Computed values

| formula | system | theory | remark | result |
|---|---|---|---|---|
| cubic BN (F-43m) with C on 6.25% of the N sites (5.3×10²¹ cm⁻³) | periodic array of neutral dopants, at the undoped r2SCAN lattice, no spin-orbit coupling | HSE06 on r²SCAN geometries | not checked against measurements | Bloch character of the unfolded band at the Fermi energy 64 %; C-derived fraction of the band at the Fermi level E<sub>F</sub> 18 %; fraction of the band on the replaced host atom prior to doping, at the Fermi surface 5.1 % |
| 2H-MoSe<sub>2</sub> (space group P63/mmc) with P replacing 1% of the Se atoms (3.2×10²⁰ cm⁻³) | layered bulk, neutral dopants in a periodic supercell, undoped r2SCAN+rVV10 lattice parameters, without SOC | TASK on r²SCAN+rVV10 geometries | not checked against measurements | Bloch character of the unfolded band at the Fermi energy 60 %; P-derived fraction of the band at the Fermi level E<sub>F</sub> 8.2 %; fraction of the band on the replaced host atom prior to doping, at the Fermi surface 0.3 % |
| heavily P-doped γ-InSe (R3m), [P] = 1.1×10²¹ cm⁻³ (6.25% of Se sites) | 3D bulk layered phase, charge-neutral ordered dopants, site bonded to 3 In, lower half of its layer along z, undoped r2SCAN+rVV10 cell, 3m dopant site, no spin-orbit | LAK on r²SCAN+rVV10 geometries | not checked against measurements; another form is close in energy, and other methods may prefer it | Bloch character of the unfolded band at the Fermi energy 60 %; P-derived fraction of the band at the Fermi level E<sub>F</sub> 22 %; fraction of the band on the replaced host atom prior to doping, at the Fermi surface 4.4 % |